[PBEsol] ZrAl2PbO6 (P4/mmm, no. 123) (remark: doubtful): mh* (harmonic average over directions) = 0.461 mₑ
[vdW-DF-C09] In2Li3 (R-3m, no. 166): N(E) within ~0.2 eV of EF = 0.211 states/eV per atom
[PBEsol] CsPbBrI2 perovskite (P4/mmm): ΔEf = -1.25 eV per atom
[r²SCAN] TiTa2C3 (Immm, no. 71): N(E) within ~0.2 eV of EF = 0.294 states/eV per atom
[PBE] trirutile magnesium tantalate: me* = 1.57 mₑ
[PBE] ordered Cd0.25Hg0.75S0.25Te0.75 (Pmm2, no. 25), +1.5% uniaxial strain along [100]: longest Te–X distance (X = first-shell neighbor) = 2.902 Å, ⟨ε⊥⟩ = -0.496 %
[MACE-MPA-0 (machine-learned potential)] ReMn5Pt2 (Amm2) (remark: without LO-TO splitting): highest Γ-point phonon frequency = 212 cm^-1
[PBEsol] SnSiO4 (Cmmm), +0.75% biaxial strain in the (001) plane: longest Si–X distance (X = first-shell neighbor) = 1.864 Å, (001) out-of-plane strain = -0.490 %
[PBE] ω-tantalum: wavenumber of the lowest-lying optical phonon at the Brillouin zone centre (negative if imaginary) = -107.7 cm^-1
[PBEsol] Mo2Zr2C3Si (P63mc, no. 186), +0.75% uniaxial strain along [1-100]: N(E) within ~0.4 eV of EF = 0.371 states/eV per atom, elastic strain energy = 0.711 meV/atom, longitudinal stress in uniaxial tension (+) or compression (−) = 2.389 GPa
[PBE] Sb2FeGaO6 (R3, no. 146), -1% biaxial strain in the (0001) plane: magnetization M = 0.50 μB/atom
[PET-OMAD-S (machine-learned potential)] SnTiS4 (Imma, no. 74), -4.5% biaxial strain in the (001) plane, other dimensions held: elastic strain energy = 31.12 meV/atom, direction-averaged in-plane stress σip (positive for tension) = -5.941 GPa
[PET-MAD-S 1.6 (machine-learned potential)] AgCsF2 (R-3m, no. 166): compression modulus = 45 GPa
[PBE] B1 silicon carbide, +3% biaxial strain in the (001) plane, other dimensions held: calculated VBM–CBM gap = 0.00 eV; vs experiment: unstrained SiC (phase not stated): band gap 2.9 eV
[PBE] Ni3Pd2RuFe2 (Pmm2, no. 25), +0.75% biaxial strain in the (010) plane: magnetization M = 1.17 μB/atom
[HSE06@PBE] HfGeO4 (I41/a), +2.25% uniaxial strain along [110]: calculated Eg^dir = 5.777 eV
[LDA] WReS3Se (P3m1, no. 156) (remark: doubtful): spin polarisation in the vicinity of the Fermi level = -15.00 %
[PET-OMat-S (machine-learned potential)] copper dialuminide (I4/mmm, no. 139): single-crystal elastic constant C11 = 143.1 GPa, single-crystal elastic constant C12 = 97.68 GPa, single-crystal elastic constant C13 = 60.56 GPa, single-crystal elastic constant C33 = 171.4 GPa, single-crystal elastic constant C44 = -6.08 GPa
[r²SCAN] AgPSe2 (C2/m, no. 12): atomic volume = 23.6 Å³ per atom
[HSEsol] Ti2HfSr3O9 (P4/mmm, no. 123), +2% biaxial strain in the (001) plane: calculated VBM–CBM gap = 3.08 eV
[SevenNet-l3i5 (machine-learned potential)] CuCdO2 (P4/mmm, no. 123): atomic volume = 11.8 Å³ per atom
[PW91] CuAu-I-type GaSb0.5As0.5, +1.5% biaxial strain in the (100) plane: elastic strain energy = 4.295 meV/atom, direction-averaged in-plane stress σip (positive for tension) = 1.634 GPa
[PBEsol] rock-salt cesium fluoride, +4.5% biaxial strain in the (001) plane: calculated VBM–CBM gap = 4.97 eV; vs experiment: unstrained CsF (Fm-3m): band gap 10.0 eV
[PBE+U] ZrFeLiO4 (Imma, no. 74): a = 6.039 Å, unit-cell parameter b = 6.415 Å, unit-cell edge length c = 8.732 Å